Simulation summary

[PBE+D3(BJ)] monoclinic P2Se3 (P21/c): lowest optical phonon at the zone centre (negative if imaginary) = 19.48 cm⁻¹, mean electronic relative permittivity = 10.60, long-wavelength refractive index (mean over directions) = 3.255
[r2SCAN meta-GGA] cubic SnSi7 (P-43m): lowest optical phonon at the zone centre (negative if imaginary) = 106.1 cm⁻¹
[DFT (PBEsol)] wurtzite AlSb: lowest optical phonon at the zone centre (negative if imaginary) = 44.53 cm⁻¹
[DFT (PBEsol)] A15 Nb3Pt, under 6 GPa: lowest optical phonon at the zone centre (negative if imaginary) = 72.50 cm⁻¹
[DFT (PBEsol)] trigonal SrBa2F6 (P-3m1): lowest optical phonon at the zone centre (negative if imaginary) = 59.52 cm⁻¹, mean electronic relative permittivity = 2.382, long-wavelength refractive index (mean over directions) = 1.543, birefringence (extraordinary less ordinary index) = 0.000
[MACE-MPA-0 (machine-learned potential)] tetragonal CsO2 (I4/mmm), at 4 GPa: lowest optical phonon at the zone centre (negative if imaginary) = 141.2 cm⁻¹
[DFT (PBE)] hexagonal WSi2 (P6222), (0001) in-plane biaxial strain of -1.5%: lowest optical phonon at the zone centre (negative if imaginary) = 152.9 cm⁻¹
[PBE+D3(BJ)] 1T-HfSe2, +3% (0001) biaxial strain, out-of-plane dimension fixed: lowest optical phonon at the zone centre (negative if imaginary) = 95.95 cm⁻¹